Simulation summary

Tb3AsSe3 [Pm-3m] | r2SCAN+rVV10 | mean atomic volume 27.0 Å³ per atom
CsY30N30 [Fmmm] | r2SCAN+rVV10 | magnetic moment per atom 0.00 μB per atom
(11-23) La2Co5Ga2 surface [R-3m] | r²SCAN | surface energy 1.31 J/m²
Ta2O5 [Pm-3m] | derived from HSE06, and from the study of self-trapping (r2SCAN, with the carrier's self-interaction removed), with any spin-orbit correction | theoretical energy gap, corrected for any spin-orbit coupling, minus the depth of the self-trapped electron state below the CBM 2.04 eV
(210) In4AsP3 surface [P-43m] | r2SCAN+rVV10 | surface energy 1.03 J/m²
Nb12Al5SiC6 [P-62m] | r²SCAN | formation energy -0.59 eV/atom
Ta14S29 [P1] | r2SCAN+rVV10 (remark: the magnetic order is undecided) | maximum magnetic moment on an individual atom 0.16 Bohr magnetons | J_s 0.02 T | modulus of the electron spin polarization P(E_F) 3 % | min(E_non-FM) − E_FM 3 meV per magnetic atom
NaY2OF5 [I-4m2] | r²SCAN | formation energy -4.04 eV/atom
Mg6V2O9 [P-31m] | r2SCAN+U | formation energy -2.85 eV/atom
BiSbF7 [P1] | HSE06 | theoretical bandgap energy 4.74 eV
Nb4BS4 [I4/mcm], (110) surface | r²SCAN | E_vac − E_F 5.66 eV
CsNdSe2 [R-3m] | DD-r2SCANH (remark: 4f levels left out) | DD-r²SCANH direct–fundamental gap difference E_g,dir − E_g 0.58 eV
Sc4Ag3Ga [P4/mmm], V_Ga^{×} defect | r²SCAN | M_tot(with vacancy) − M_tot(pristine) 0.00 Bohr magnetons
Bi2SF4 [C2/m] | HSE06 | theoretical lowest direct bandgap 2.95 eV | theoretical band gap including spin-orbit coupling 2.13 eV
K3IrO4 [I4/mmm] | r²SCAN | formation energy -1.39 eV/atom
KTi8Al2Bi2N3 [P4/mmm] | r²SCAN (remark: the magnetic order is undecided) | magnetic moment per atom 0.10 μB per atom
GaAlN2 [F-43m], C_N defect | the study of a defect (r2SCAN, along one configuration coordinate) | full width at half maximum of the defect emission at 300 K 0.47 eV | Huang–Rhys parameter S of the defect center 7.3
Li2MnHfO4 [P41] | r2SCAN+U | mean atomic volume 10.5 Å³ per atom
Ti5WAlSnO [Pmn21] | PBEsol | shear modulus 69 GPa | tensile modulus 181 GPa
NaSr3AlAs2Se2 [P2/m], (10-2) surface | r2SCAN+rVV10 | surface energy 0.61 J/m²
Mg2VB5 [R-3m] | r²SCAN | density ρ 3.35 g cm⁻³ | E_hull (compound itself excluded from the hull) 27 meV atom⁻¹ | cohesive energy 5.25 eV/atom | density of states at the Fermi level 0.30 per eV per atom
TbYSb2 [R-3m], H_i defect | r2SCAN+rVV10 (remark: in a cell of 12 atoms) | single-atom hydrogen binding energy in the host -0.96 eV | relaxation volume of one H interstitial 1.3 Å^3
Na4CuCl5 [C2/m] | r²SCAN | shear modulus 13 GPa | tensile modulus 32 GPa
(100) Fe9Ga surface [P4/m] | RPBE | N adsorption energy (RPBE) -0.92 eV